First-principles data

At the HSE06 level, Ta8Zn in I4/mmm shows a density of states within about 0.2 eV of the Fermi level of 0.715 states/eV per atom.
At the PBEsol level, Fe5Co3Pd2 in P4/mmm, #123 shows a density of states within about 0.2 eV of the Fermi level of 0.842 states/eV per atom, a spin polarisation near the Fermi level of -66.52 %, a shear modulus (Hill average) of 85.10 GPa, a Young's modulus (Hill average) of 223.6 GPa, an elastic constant C11 of 292.2 GPa and an elastic constant C12 of 117.0 GPa.
At the optB88-vdW level, the (100) surface of ZrNbGa in P4/nmm (3.8 Å film) shows a density of states within about 0.2 eV of the Fermi level of 1.301 states/eV per atom.
At the r2SCAN level, LaFeSn3 in I4mm, #107 shows a density of states within about 0.2 eV of the Fermi level of 0.517 states/eV per atom.
At the r2SCAN+SOC level, the (110) surface of B19 TiPt in Pmma, #51 (8.2 Å film) shows a density of states within about 0.2 eV of the Fermi level of 0.748 states/eV per atom.
According to HSE06, the (100) surface of Co3Pt4Ni2 in C2/m, #12 (7.8 Å film) has a density of states within about 0.2 eV of the Fermi level of 0.282 states/eV per atom, a spin polarisation near the Fermi level of 1.87 % and a largest spin moment on one atom of 2.562 μB.
At the mTASK level, a two-dimensional crystal of Sn2Se3 in R-3m, #166 (2 layers) shows a density of states within about 0.2 eV of the Fermi level of 0.292 states/eV per atom.
According to PBEsol, the (110) surface of V2In in I4/mmm, #139 (6.7 Å film) has a density of states within about 0.2 eV of the Fermi level of 1.265 states/eV per atom.
At the r2SCAN level, TiZn in P4/mmm, #123 shows a density of states within about 0.2 eV of the Fermi level of 0.982 states/eV per atom and a mean Fermi velocity of 3.139 10⁵ m/s.
At the r2SCAN level, the (110) surface of Au3Ag2 in I4/mmm, #139 (6.1 Å film) (remark: doubtful) shows a density of states within about 0.2 eV of the Fermi level of 0.274 states/eV per atom.
According to PBEsol, a thin (010)-oriented layer of FePd5 (about 11 Å thick, with Ni for the outermost Pd) (remark: doubtful) has a density of states within about 0.2 eV of the Fermi level of 0.941 states/eV per atom.
At the HSE06 level, the (010) surface of IrPtGe2 in P21/m, #11 (7.4 Å film) shows a density of states within about 0.2 eV of the Fermi level of 0.365 states/eV per atom.
At the PBEsol+D3(BJ) level, ordered LaIn0.5Ga0.5 in P4/mmm, #123 shows a density of states within about 0.2 eV of the Fermi level of 0.634 states/eV per atom and a mean Fermi velocity of 3.262 10⁵ m/s.
At the r2SCAN level, Zr2NiSi2 in C2/m, #12 shows a density of states within about 0.2 eV of the Fermi level of 0.559 states/eV per atom.
At the PBEsol level, the (100) surface of ZrCuSiP in P4/nmm, #129 (3.6 Å film) shows a density of states within about 0.2 eV of the Fermi level of 0.361 states/eV per atom.
At the HSE06 level, the (010) surface of RuCo4Ni in Amm2, #38 (5.0 Å film) shows a density of states within about 0.2 eV of the Fermi level of 0.223 states/eV per atom, a spin polarisation near the Fermi level of 12.56 % and a largest spin moment on one atom of 2.204 μB.
According to HSE06, the (010) surface of SrPtZn in Pnma (6.7 Å film) has a density of states within about 0.2 eV of the Fermi level of 0.310 states/eV per atom.
At the HSE06 level, the (001) surface of LaRuSn in C2/m, #12 (19.9 Å film) shows a density of states within about 0.2 eV of the Fermi level of 0.252 states/eV per atom.
At the mBEEF level, the (110) surface of TiCu2Ga in Fm-3m (8.4 Å film) shows a density of states within about 0.2 eV of the Fermi level of 0.567 states/eV per atom.
According to PBEsol, the (100) surface of Mn2Hg5 in P4/mbm (9.7 Å film) has a density of states within about 0.2 eV of the Fermi level of 0.632 states/eV per atom, a spin polarisation near the Fermi level of -43.34 % and a largest spin moment on one atom of 3.967 μB.
At the r2SCAN+rVV10 level, the (110) surface of SnTe3 in P4/mmm (15.7 Å film) (remark: doubtful) shows a density of states within about 0.2 eV of the Fermi level of 0.347 states/eV per atom.
According to PBEsol, the (11-20) surface of LuAuSi in P-6m2, #187 (4.3 Å film) (remark: doubtful) has a density of states within about 0.2 eV of the Fermi level of 0.824 states/eV per atom.
At the PBEsol level, a thin (100)-oriented layer of YPdAs (about 14 Å thick (on the ordered crystal's own axes), with Tb for the outermost Y) shows a density of states within about 0.2 eV of the Fermi level of 0.762 states/eV per atom, a spin polarisation near the Fermi level of -74.61 % and a largest spin moment on one atom of 5.691 μB.
According to vdW-DF3-opt1, the (100) surface of YOs2Si2 in I4/mmm, #139 (8.2 Å film) has a density of states within about 0.2 eV of the Fermi level of 0.843 states/eV per atom.